Simulation summary

crystal & symmetry & theory & lattice constant a [Å] & lattice constant c [Å] & mass per unit volume [g cm⁻³] & mean NN distance [Å] & shortest bond length from As to its first coordination sphere [Å] & largest As–ligand distance in the first coordination shell [Å] \\
\hline
GaAlAs2 & P3m1 & r²SCAN & 4.000 & 13.17 & 4.486 & 2.454 & 2.451 & 2.466 \\